Relaxed structures from a DFT study of Sn(NMe2)4 adsorbed on bare In0.5Ga0.5As(110)

They can include metastable forms and reference structures, such as a clean host or a free molecule. Learned potentials proposed many of the starting structures, and made any amorphous part.

A slab (As40C8Ga20H24In20N4Sn), relaxed in r2SCAN+rVV10 with the first 32 atoms held:
117
Lattice="14.3476 0 0 -4.7253 13.5471 0 0 0 33" pbc="T T F"
As 2.444 0.86 5
As 12.024 4.247 5
As 7.255 7.634 5
As 2.487 11.021 5
As 9.668 0.518 5.185
As 4.9 3.905 5.185
As 0.132 7.292 5.185
As 9.711 10.679 5.185
In 9.822 3.061 5.726
In 5.054 6.448 5.726
In 0.286 9.835 5.726
In -4.482 13.222 5.726
Ga 2.691 3.124 5.833
Ga -2.077 6.511 5.833
Ga 7.503 9.898 5.833
Ga 2.734 13.285 5.833
As 5.932 0.875 7.337
In 13.05 3.345 7.277
As 1.163 4.262 7.337
In 8.282 6.731 7.277
As 10.743 7.649 7.337
In 3.514 10.118 7.277
As 5.975 11.035 7.337
In -1.255 13.505 7.277
Ga 5.899 3.35 7.38
Ga 1.131 6.737 7.38
Ga 10.71 10.124 7.38
Ga 5.942 13.51 7.38
As 13.013 0.725 7.492
As 8.245 4.112 7.492
As 3.476 7.498 7.492
As -1.292 10.885 7.492
As 9.542 0.839 9.432
As 4.801 4.213 9.439
As -0.012 7.618 9.416
As 9.618 10.971 9.449
As 2.28 0.666 9.528
In 2.35 3.276 9.453
Ga 9.475 3.324 9.492
As 11.834 4.102 9.51
Ga 4.758 6.699 9.459
In 11.863 6.726 9.54
As 7.11 7.458 9.53
Ga -0.086 10.109 9.54
In 7.153 10.08 9.47
As 2.28 10.855 9.513
In 2.353 13.48 9.496
Ga 9.538 13.453 9.467
As 13.074 0.861 11.408
As 3.617 7.638 11.433
Ga 13.01 3.316 11.533
As 8.328 4.238 11.5
In 1.252 6.599 11.486
Ga 3.453 10.105 11.548
As 1.042 4.02 11.583
Ga 8.275 6.714 11.599
As 5.804 10.87 11.567
As -1.224 11.012 11.575
Ga -1.293 13.462 11.601
As 5.794 0.694 11.657
In 5.873 3.319 11.701
As 10.614 7.452 11.727
In 10.651 10.098 11.745
In 5.905 13.486 11.674
Ga 7.343 9.837 13.104
Ga 2.686 13.185 13.136
Ga 2.592 3.033 13.157
In 9.862 3.063 13.232
In 5.051 6.467 13.232
In -4.511 13.334 13.207
As -0.194 7.558 13.414
Ga 11.996 6.353 13.478
In 0.213 10.13 13.581
As 2.576 0.694 13.799
As 12.24 3.949 13.761
As 7.365 7.496 13.775
As 2.717 10.849 13.753
As 9.347 10.899 13.938
As 9.46 0.612 13.965
As 4.66 4.009 13.969
H -2.999 8.945 14.629
H 1.561 5.74 14.722
H 9.86 8.028 14.89
H 1.065 4.07 15.046
C 10.851 8.247 15.299
H -2.357 10.803 15.339
N 11.645 7.016 15.402
C 1.281 5.052 15.524
N -0.449 9.945 15.707
H 9.96 5.837 15.883
Sn -0.626 7.444 16.02
C -1.521 10.894 16.034
H -1.155 11.928 15.976
H 2.16 4.897 16.171
N 0.139 5.531 16.247
H 11.528 5.122 16.323
C 10.961 6.05 16.276
H 10.712 8.736 16.267
H 1.512 9.53 16.4
H 1.054 11.231 16.506
C 0.677 10.206 16.612
H -0.512 3.679 16.98
H -1.9 10.741 17.05
H 10.854 6.455 17.287
C -0.193 4.663 17.356
H 0.374 10.064 17.655
H -1.003 5.086 17.95
H 0.664 4.492 18.026
N -0.876 7.666 18.048
H -2.683 8.742 18.036
H 1.02 6.827 18.383
C -1.829 8.543 18.684
C 0.269 7.426 18.9
H -1.4 9.512 18.987
H 0.749 8.36 19.236
H -2.217 8.07 19.599
H -0.034 6.874 19.802

A slab (As40C8Ga20H24In20N4Sn), relaxed in r2SCAN+rVV10 with the first 32 atoms held:
117
Lattice="14.3476 0 0 -4.7253 13.5471 0 0 0 33" pbc="T T F"
As 2.444 0.86 5
As 12.024 4.247 5
As 7.255 7.634 5
As 2.487 11.021 5
As 9.668 0.518 5.185
As 4.9 3.905 5.185
As 0.132 7.292 5.185
As 9.711 10.679 5.185
In 9.822 3.061 5.726
In 5.054 6.448 5.726
In 0.286 9.835 5.726
In -4.482 13.222 5.726
Ga 2.691 3.124 5.833
Ga -2.077 6.511 5.833
Ga 7.503 9.898 5.833
Ga 2.734 13.285 5.833
As 5.932 0.875 7.337
In 13.05 3.345 7.277
As 1.163 4.262 7.337
In 8.282 6.731 7.277
As 10.743 7.649 7.337
In 3.514 10.118 7.277
As 5.975 11.035 7.337
In -1.255 13.505 7.277
Ga 5.899 3.35 7.38
Ga 1.131 6.737 7.38
Ga 10.71 10.124 7.38
Ga 5.942 13.51 7.38
As 13.013 0.725 7.492
As 8.245 4.112 7.492
As 3.476 7.498 7.492
As -1.292 10.885 7.492
As 9.543 0.842 9.431
As 4.799 4.209 9.439
As -0.022 7.611 9.416
As 2.277 0.671 9.525
In 2.342 3.284 9.463
Ga 9.471 3.327 9.495
As 11.829 4.107 9.505
Ga 4.765 6.695 9.454
As 7.117 7.453 9.536
Ga -0.081 10.1 9.52
In 7.163 10.073 9.461
As 2.282 10.854 9.513
As 9.623 10.972 9.452
In 2.357 13.478 9.492
Ga 9.535 13.455 9.472
In 11.843 6.733 9.568
As 13.078 0.87 11.415
As 3.631 7.637 11.419
Ga 12.998 3.334 11.533
As 8.322 4.242 11.505
In 1.262 6.617 11.485
Ga 3.481 10.099 11.533
As 5.815 10.88 11.549
As -1.235 11.002 11.532
As 1.036 4.035 11.604
Ga 8.266 6.722 11.625
Ga -1.282 13.453 11.582
As 5.801 0.689 11.655
In 5.872 3.319 11.703
In 10.64 10.076 11.749
In 5.91 13.495 11.672
As 10.611 7.441 11.783
Ga 2.616 3.019 13.127
Ga 7.319 9.828 13.101
Ga 2.692 13.169 13.127
In 9.843 3.057 13.242
In -4.514 13.308 13.203
In 5.017 6.492 13.273
As -0.226 7.495 13.431
In 0.296 10.098 13.435
Ga 11.954 6.395 13.618
As 12.213 3.956 13.749
As 2.579 0.683 13.776
As 7.346 7.502 13.795
As 2.754 10.83 13.755
As 9.326 10.871 13.937
As 9.457 0.6 13.965
As 4.656 4.009 13.966
H 2.098 6.56 14.708
H -2.463 9.878 14.741
H 3.5 7.596 15.066
H 10.36 8.496 15.067
H -2.004 11.557 15.059
C -1.945 10.531 15.442
C 2.645 7.039 15.525
N 11.769 6.979 15.532
N -0.544 10.114 15.568
H 9.659 7.039 15.764
C 10.526 7.71 15.803
Sn -0.258 7.994 16.015
H 3.092 6.249 16.15
H 0.077 12.048 16.137
H 11.001 5.153 16.324
H -1.584 5.284 16.334
N 1.802 7.924 16.269
H -2.487 10.505 16.394
C 11.837 5.85 16.467
H 1.236 10.754 16.497
C 0.177 11.012 16.48
H 10.546 8.166 16.798
H 3.307 9.102 17.141
C 2.475 8.448 17.44
H 11.799 6.215 17.497
H -0.222 10.948 17.499
N -0.608 7.994 18.035
H 2.9 7.649 18.067
H 1.785 9.024 18.056
H -2.179 9.387 18.064
H 0.792 6.455 18.303
C -1.753 8.593 18.676
C -0.043 6.924 18.827
H -2.557 7.874 18.906
H -0.777 6.14 19.071
H -1.45 9.042 19.634
H 0.342 7.317 19.779

A slab (As40C8Ga20H24In20N4Sn), relaxed in r2SCAN+rVV10 with the first 32 atoms held:
117
Lattice="14.3476 0 0 -4.7253 13.5471 0 0 0 33" pbc="T T F"
As 2.444 0.86 5
As 12.024 4.247 5
As 7.255 7.634 5
As 2.487 11.021 5
As 9.668 0.518 5.185
As 4.9 3.905 5.185
As 0.132 7.292 5.185
As 9.711 10.679 5.185
In 9.822 3.061 5.726
In 5.054 6.448 5.726
In 0.286 9.835 5.726
In -4.482 13.222 5.726
Ga 2.691 3.124 5.833
Ga -2.077 6.511 5.833
Ga 7.503 9.898 5.833
Ga 2.734 13.285 5.833
As 5.932 0.875 7.337
In 13.05 3.345 7.277
As 1.163 4.262 7.337
In 8.282 6.731 7.277
As 10.743 7.649 7.337
In 3.514 10.118 7.277
As 5.975 11.035 7.337
In -1.255 13.505 7.277
Ga 5.899 3.35 7.38
Ga 1.131 6.737 7.38
Ga 10.71 10.124 7.38
Ga 5.942 13.51 7.38
As 13.013 0.725 7.492
As 8.245 4.112 7.492
As 3.476 7.498 7.492
As -1.292 10.885 7.492
As 9.566 0.822 9.439
As 4.732 4.239 9.41
As 9.581 11.002 9.429
As 2.247 0.711 9.502
Ga 9.523 3.307 9.461
As 11.887 4.06 9.545
Ga 4.686 6.723 9.525
In 11.931 6.681 9.462
As 7.054 7.471 9.508
As 0.047 7.572 9.452
Ga -0.037 10.054 9.466
In 7.12 10.093 9.494
As 2.325 10.824 9.536
In 2.384 13.445 9.465
Ga 9.512 13.485 9.493
In 2.263 3.337 9.557
As 8.333 4.252 11.404
As -1.226 11.001 11.408
As 13.093 0.849 11.509
In 5.92 3.299 11.548
Ga 8.253 6.712 11.528
Ga -1.293 13.46 11.512
As 5.781 0.696 11.574
Ga 13.062 3.328 11.63
As 10.597 7.489 11.56
As 3.564 7.593 11.568
Ga 3.488 10.056 11.602
In 1.101 6.668 11.732
In 10.671 10.102 11.666
As 5.839 10.853 11.659
In 5.91 13.482 11.705
As 1.079 4.032 11.794
Ga -2.225 6.443 13.101
Ga 7.446 9.771 13.126
Ga 2.621 13.223 13.095
In 9.759 3.095 13.202
In 0.263 9.908 13.201
In -4.452 13.203 13.233
In 5.033 6.553 13.472
Ga 2.536 2.975 13.552
As 2.659 0.529 13.727
As 7.485 7.43 13.726
As 4.746 3.975 13.797
As 12.066 4.113 13.766
As 2.599 10.899 13.762
As -0.187 7.456 13.939
As 9.392 0.64 13.957
As 9.493 10.748 13.962
H 0.652 4.98 14.959
H 2.459 7.735 15.102
H -0.038 3.373 15.221
H 3.829 8.835 15.317
N 2.042 3.475 15.503
C 0.709 4.085 15.581
N 4.289 6.812 15.639
C 3.344 7.934 15.71
H 5.215 2.145 16.092
H 1.276 1.611 16.152
H 5.886 8.066 16.225
Sn 3.626 4.813 16.315
H 3.014 1.813 16.412
C 2.054 2.326 16.435
H 6.693 3.049 16.414
H 6.186 6.343 16.464
C 5.424 7.121 16.529
H 0.458 4.352 16.611
H 3.036 8.144 16.737
H 1.249 6.802 16.786
C 5.758 2.684 16.869
N 4.952 3.739 17.449
H 1.852 2.67 17.454
H 5.087 7.219 17.567
H 6.028 1.968 17.655
C 1.396 6.432 17.799
N 2.499 5.496 17.895
H 0.448 5.96 18.103
H 6.648 4.815 18.181
C 5.673 4.422 18.509
H 1.543 7.3 18.461
H 5.09 5.25 18.912
C 2.437 4.759 19.141
H 3.189 3.972 19.174
H 5.869 3.721 19.331
H 1.449 4.293 19.288
H 2.602 5.425 20.003

A slab (As40C8Ga20H24In20N4Sn), relaxed in r2SCAN+rVV10 with the first 32 atoms held:
117
Lattice="14.3476 0 0 -4.7253 13.5471 0 0 0 33" pbc="T T F"
As 2.444 0.86 5
As 12.024 4.247 5
As 7.255 7.634 5
As 2.487 11.021 5
As 9.668 0.518 5.185
As 4.9 3.905 5.185
As 0.132 7.292 5.185
As 9.711 10.679 5.185
In 9.822 3.061 5.726
In 5.054 6.448 5.726
In 0.286 9.835 5.726
In -4.482 13.222 5.726
Ga 2.691 3.124 5.833
Ga -2.077 6.511 5.833
Ga 7.503 9.898 5.833
Ga 2.734 13.285 5.833
As 5.932 0.875 7.337
In 13.05 3.345 7.277
As 1.163 4.262 7.337
In 8.282 6.731 7.277
As 10.743 7.649 7.337
In 3.514 10.118 7.277
As 5.975 11.035 7.337
In -1.255 13.505 7.277
Ga 5.899 3.35 7.38
Ga 1.131 6.737 7.38
Ga 10.71 10.124 7.38
Ga 5.942 13.51 7.38
As 13.013 0.725 7.492
As 8.245 4.112 7.492
As 3.476 7.498 7.492
As -1.292 10.885 7.492
As 9.496 0.842 9.39
As 4.798 4.197 9.441
As -0.01 7.637 9.404
As 9.608 10.985 9.433
In 2.346 3.266 9.451
Ga 9.466 3.322 9.491
As 11.832 4.077 9.522
Ga 4.736 6.676 9.465
In 11.887 6.7 9.491
As 7.097 7.443 9.538
Ga -0.075 10.119 9.53
In 7.154 10.065 9.468
As 2.299 10.869 9.528
Ga 9.571 13.47 9.461
As 2.323 0.65 9.558
In 2.299 13.501 9.572
As 13.065 0.837 11.387
As 3.552 7.581 11.431
Ga 13.033 3.292 11.548
As 1.01 4.11 11.527
As 8.297 4.214 11.501
Ga 3.565 10.021 11.48
In 1.079 6.721 11.606
Ga 8.27 6.679 11.602
As 5.865 10.866 11.598
As -1.198 10.995 11.579
In 5.884 13.496 11.583
In 5.827 3.303 11.726
As 10.614 7.478 11.652
In 10.684 10.113 11.695
Ga -1.241 13.481 11.67
As 5.851 0.685 11.815
Ga 2.535 3.116 13.088
Ga -2.143 6.36 13.105
Ga 7.405 9.798 13.125
In 9.869 3.073 13.213
In 5.042 6.507 13.242
In -4.569 13.261 13.194
In 0.174 9.795 13.466
As 2.578 10.86 13.547
Ga 2.64 13.283 13.593
As 2.44 0.799 13.754
As 12.208 4.033 13.758
As 7.397 7.463 13.79
As 9.633 0.603 13.902
As -0.058 7.244 13.903
As 4.586 4.059 13.969
As 9.445 10.799 13.959
H 3.328 8.591 14.919
H -0.938 12.279 14.857
H 4.792 0.458 14.994
H -2.159 11.045 15.17
H 5.921 1.738 15.417
C -1.237 11.5 15.555
N 2.002 13.346 15.579
C 5.589 0.728 15.684
H 4.845 10.414 15.698
N -0.191 10.472 15.664
H 2.05 8.016 16.013
C 3.053 8.447 15.986
H -1.576 8.981 16.217
H 8.055 1.297 16.283
Sn 1.762 11.174 16.267
H 3.749 7.71 16.405
C 7.764 0.27 16.522
H -1.482 11.962 16.516
H 3.934 13.197 16.459
C -0.651 9.427 16.595
H 5.186 0.77 16.698
H 0.091 8.634 16.69
C 4.508 10.163 16.721
N 3.14 9.662 16.767
H 5.186 9.392 17.106
H 4.618 11.052 17.349
H 7.379 0.245 17.546
H -0.837 9.851 17.587
H -0.357 12.786 17.937
N 1.342 11.575 18.237
C 0.403 12.577 18.688
H 2.947 10.45 18.976
H 0.88 13.535 18.959
C 2.311 11.279 19.275
H 2.943 12.147 19.53
H -0.116 12.221 19.59
H 1.785 10.989 20.195
